crystal  system  functional  remark  intensity-weighted band center in the harmonic approximation [1/cm]  band position with Morse anharmonic correction [1/cm]  harmonic wavenumber ν̃ of the deuterated analogue (D instead of H) [1/cm]
hydroxylated α-cristobalite SiO₂(101) (single silanols, 4.9 OH/nm²)  band of the antisymmetric C-H stretch of CH3 bonded to C (4 modes per cell) at the reacting site after the step O-SiMe3* + AlMe2(OiPr) → O-AlMe(OiPr)* + SiMe4 (earlier: SiMe3(NMe2) binds at O-H and loses NMe2 as HNMe2), cell area 1.6 nm²  r2SCAN+rVV10  such values missed their lab check in r2SCAN+rVV10; the product may have lower forms  3098  2971  2295